Computed values

Compound & Space group & Method & Result \\
\hline
Li2Ba6AgRe3N12 & P21/m & DFT-r2SCAN & mass per unit volume 6.65 g cm⁻³; decomposition energy ΔE_d (compound minus competing phases) 6 meV per atom; energy of cohesion 4.97 eV per atom \\
AlZnCdHgCuTe5 & No. 1 & r2SCAN+rVV10 & mass per unit volume 6.12 g cm⁻³; decomposition energy ΔE_d (compound minus competing phases) 7 meV per atom; energy of cohesion 2.81 eV per atom \\
FeNi2Pt & P42/mmc & DFT-r2SCAN & mass per unit volume 12.49 g cm⁻³; decomposition energy ΔE_d (compound minus competing phases) 28 meV per atom; energy of cohesion 5.13 eV per atom; D(E_F) 0.98 per eV per atom \\
RhPtNaO4 & No. 59 & DFT-r2SCAN & mass per unit volume 7.05 g cm⁻³; energy of cohesion 4.43 eV per atom \\